compound	system	functional	remark	result
near-interface oxygen vacancy in a-Y₂O₃/a-SiO₂	1.3 Å into the amorphous SiO2 from interface 1, at a site bonded to 2 Si + 1 Y, Fermi level at the VBM of amorphous Y2O3, against O2 molecules	r2SCAN	one site in one model; includes a wider rearrangement of the stack; not converged with the cell's size; not checked against measurements	formation energy for a defect charge of +2 2.84 eV; formation energy for a defect charge of +1 4.77 eV
interstitial In near the interface of amorphous SiO2 on amorphous InGaZnO4 (model 2)	2.3 Å into the amorphous InGaZnO4 from interface 1, bonded to 4 O at charge +3, Fermi level at the VBM of amorphous InGaZnO4, against tetragonal In	r2SCAN	one site in one model; includes a wider rearrangement of the stack; the defect moves or rebonds away from this site; not converged with the cell's size; an unsure charge correction; not checked against measurements	formation energy for a defect charge of +3 -4.86 eV
RuO(CH2CHCHCH2) adsorbed on Ru(10-15) precovered with 8.9 O per nm²	1.35 nm² cell	RPBE//rev-vdW-DF2	the same calculation in rev-vdW-DF2 missed its lab check on clean surfaces; the layer rearranges into a higher form than its reference, and a lower one may exist; the search may have missed a lower arrangement of the layer	formation energy w.r.t. Ru(s) + CH₄(g) + H₂O(g) + H₂(g) 6.26 eV
SiH3SiH2 adsorbed on Si-terminated NiSi2(111) precovered with 9.5 Cl per nm²	1.15 nm² cell	rev-vdW-DF2	this method missed its lab check on clean surfaces; the surface itself rearranges; the layer rearranges into a higher form than its reference, and a lower one may exist	formation energy ΔE_f with respect to gaseous SiH₄ and H₂ 0.52 eV; adsorption energy penalty vs. the clean surface (positive = weaker binding) 1.24 eV